DFT results

| Formula | Symmetry | Case | Functional | Result |
|---|---|---|---|---|
| monoclinic WNbGe2Si2 | C2/m, no. 12 | pressure: 2.5 GPa | PBEsol+DMFT | calculated band gap 0.00 eV |
| tetragonal Hg2GeTe4 | I-4, no. 82 | - | MACE-MPA-0 (machine-learned potential) | elastic stiffness coefficient c44 14.51 GPa; ν_VRH 0.252; longitudinal wave speed c_L in a polycrystal 2.292 km s⁻¹; polycrystalline transverse sound velocity 1.321 km s⁻¹; elastic Debye temperature θ_D 133.5 K |
| rhombohedral BiSbSe2Te | R-3m, no. 166 | - | rev-vdW-DF2 | average electron effective mass 0.11 mₑ |
| trigonal AgLaSeSO8 | P3m1, no. 156 | - | GW (G0W0 from r²SCAN) | calculated band gap 5.89 eV |